Calculated properties

NbP in I41md, free-standing 1.09 nm thick (112) film, 10 atomic layers, unlike faces with the top one Nb-terminated, with 3.4 Cl atoms/nm² adsorbed in an ordered layer on the top face | PBEsol + non-self-consistent spin-orbit coupling on rescaled r2SCAN geometries (remark: functionals differ widely on its moments) | Fermi-level DOS normalized per conductor atom 0.491 states/(eV atom)
amorphous In-Zn oxide (In:Zn = 2:1), Zn atom (neighbours O at 2.03, 2.07, 2.19 and 2.21 Å; H at 1.65 Å; nearest metal Zn at 3.07 Å; 1.65 Å from the defect) at two interstitial H from a split H2 (charge 0; as one H on metal and a hydroxyl; the metals nearest to either H are Zn at 1.6 Å, Zn at 2.4 Å, In at 2.5 Å, Zn at 2.6 Å and In at 2.7 Å) | HSE06 on r2SCAN geometries (remark: such values missed their lab check; a learned potential made the glass) | ⁶⁷Zn quadrupole coupling constant (C_Q) 15.6 MHz | asymmetry ηQ of the quadrupole coupling tensor 0.82
MgO(111) hydroxylated with 13.1 bridging OH nm⁻², etch step *Mg + *OH + HF(g) + NH3(g) → *Mg-F + H2O(g) + NH3(g) (HF turning OH into H2O, with NH3 as the proton's relay), 0.91 nm² surface cell | r2SCAN+rVV10 | zero-point energy correction to the co-adsorption energy of the two reactant molecules 0.15 eV
reaction Ni(dmap)2* → Ni(dmap)* + dmap* on Al/Ni-terminated NiAl(110) precovered with 12.2 Al per nm², 1.64 nm² cell, dmap: 1-dimethylamino-2-propoxide | harmonic transition-state theory on RPBE//rev-vdW-DF2 (remark: the saddle is mainly another motion than the bond's breaking; may be too fast, as any rise to the separated fragments isn't counted; DFT didn't follow the whole path; further bonds break past the saddle) | log10 kf(200 °C) in s⁻¹ 12.3 | log10 kf(300 °C) in s⁻¹ 12.5 | log10 kf(400 °C) in s⁻¹ 12.5 | log10 of the reactive sticking coefficient at 300 °C -1.3
tetragonal P4mm BaTiO3(001) ferroelectric capacitor with Au(001) electrodes under short-circuit boundary conditions, 17 cation planes, terminated by BaO, fcc Au electrodes lattice-matched to the film by strain, abrupt single-domain supercell | PBEsol in Quantum ESPRESSO on r2SCAN+rVV10 geometries (remark: the same calculation in HSE06 missed its lab check) | conduction-band offset from the electrode Fermi level (P away from the interface) 1.20 eV | φBn at the interface where P points from the film into the electrode 0.78 eV | p-type SBH (polarization away from the interface) 0.62 eV | hole Schottky barrier height with polarization pointing toward the interface 1.04 eV
monoclinic zirconium dioxide, Cd_Zr defect, charge -1, spin 1/2, about C1 symmetry, nucleus: Zr with 7 O at 2.06 to 2.29 Å, 2.15 Å from the atom with the most spin | r2SCAN on HSE06 geometries (remark: this charge is never the stable one; the isotropic part lacks core polarization; in a test radical the isotropic part was over 25% off the all-electron value) | Zr-91 spin-dipolar hyperfine constant A_dip (A∥ = A_iso + 2A_dip) 0.55 MHz
an intermediate of the gas-phase ligand exchange HfI4 + Ga(CH3)3 → Hf(CH3)I3 + Ga(CH3)2I, singlet, with both the old and the new bonds, off the path | ωB97X-D3(BJ) | entropy minus the summed entropies of the isolated reactants, all at 1 bar and 298 K -189.2 J/(mol K) | Hf···Ga separation in the additional bonding contact between the reactants 2.79 Å | order of the additional hafnium-gallium bond between the two reacting species from Mayer analysis 0.19 | Hf···C separation in the additional bonding contact between the reactants 2.66 Å | order of the additional hafnium-carbon bond between the two reacting species from Mayer analysis 0.34 | sum of Hirshfeld charges on the atoms of the first reactant -0.10 e
the aqueous cleavage of the Hf-O bond of HfF3-OSi(OH)3 (a cluster model of a silicate of Hf) by HF2⁻, 3 further explicit waters, etchant at 1 mol/L, a path on which the metal first binds the new group | ωB97M-V/C-PCM//B3LYP-D4 (remark: this method missed its lab check; includes the metal's uptake of water; the metal may hold too few waters; forms with a further bridge, which can be much lower, were left out) | G_rel of the 4th TS (Hf–O bond-breaking step, 25 °C, separated reactants as reference) -154.3 kJ/mol